Calculated properties

With r2SCANh, we obtain for monoclinic Mg12TcAs5N18 (#8) a net spin moment of 0.00 Bohr magnetons per atom.
Calculations on rhombohedral NiCu3Al4 intermetallic (#166) with DFT (r2SCAN) yield a net spin moment of 0.00 Bohr magnetons per atom.
With r2SCAN+rVV10, we obtain for rhombohedral TlInSeS (#160) a net spin moment of 0.00 Bohr magnetons per atom.
Calculations on cubic Ni3CuH (nickel copper hydride) (#221) with DFT (r2SCAN) yield a net spin moment of 0.23 Bohr magnetons per atom.
Calculations on Pb3HfO8 (P2/c) with hybrid DFT (HSE06) yield a net spin moment of 0.00 Bohr magnetons per atom.
Calculations on rhombohedral Hf3Cu3Sn3Sb (hafnium copper tin antimonide) (#161) with r2SCAN+rVV10 yield a net spin moment of 0.00 Bohr magnetons per atom.
With hybrid DFT (HSE06), we obtain for monoclinic CuCd2GaS4 (copper cadmium gallium sulfide) (#8) a net spin moment of 0.00 Bohr magnetons per atom.
With DFT (r2SCAN), we obtain for GeO2 (Pbca) a net spin moment of 0.00 Bohr magnetons per atom.
With r2SCAN+rVV10, we obtain for orthorhombic BaCaLuSn2Se (#59) a net spin moment of 0.00 Bohr magnetons per atom.
With r2SCAN+rVV10, we obtain for CaMgSe2 (Fd-3m) a net spin moment of 0.00 Bohr magnetons per atom.
Calculations on rhombohedral Bi6TaO12 (bismuth tantalum oxide) (#148) with DFT (r2SCAN) yield a net spin moment of 0.00 Bohr magnetons per atom.
Calculations on monoclinic Cs3Ti5O11 (cesium titanium oxide) (#11) with DFT (r2SCAN) (remark: the magnetic order is undecided) yield a net spin moment of 0.02 Bohr magnetons per atom.
Calculations on trigonal InV6Se8 (indium vanadium selenide) (#147) with DFT (r2SCAN) yield a net spin moment of 0.00 Bohr magnetons per atom.
With DFT (r2SCAN), we obtain for monoclinic Hf4Ta5Si6N18 (#12) a net spin moment of 0.00 Bohr magnetons per atom.
Calculations on orthorhombic KNbN2 (potassium niobium nitride) (#33) with DFT (r2SCAN) yield a net spin moment of 0.00 Bohr magnetons per atom.
With DFT (r2SCAN), we obtain for orthorhombic Hf2Nb3Al2Si2 (hafnium niobium aluminum silicide) (#62) a net spin moment of 0.00 Bohr magnetons per atom.
With DFT (r2SCAN), we obtain for hexagonal NbN (niobium nitride) (#189) a net spin moment of 0.00 Bohr magnetons per atom.
With HSEsol, we obtain for trigonal Zn4Ta2O9 (zinc tantalum oxide) (#165) a net spin moment of 0.00 Bohr magnetons per atom.
With DFT (r2SCAN), we obtain for orthorhombic Na2IrB (sodium iridium boride) (#71) a net spin moment of 0.00 Bohr magnetons per atom.
Calculations on Ba8Ca3HgSe4O24 (Pm-3m) with DFT (r2SCAN) yield a net spin moment of 0.00 Bohr magnetons per atom.
Calculations on Y5MnSi3 (Pbcm) with DFT (r2SCAN) yield a net spin moment of 0.29 Bohr magnetons per atom.
Calculations on orthorhombic AlCl2 (aluminum chloride) (#52) with r2SCAN+rVV10 yield a net spin moment of 0.00 Bohr magnetons per atom.
Calculations on K2Sn2O3 (Pmmn) with r2SCAN+rVV10 yield a net spin moment of 0.00 Bohr magnetons per atom.
With DFT-PBEsol, we obtain for La6Ce3N10 (C2/m) a net spin moment of 0.00 Bohr magnetons per atom.